We ran DFT-PBE on BaCaTi2O6 in #38 and found that its formation energy is -3.07 eV/atom.
We ran DFT (LDA) on Ag2IBr in #44 (remark: doubtful: it includes the strain energy of another functional's geometry) and found that its formation energy is -0.36 eV/atom.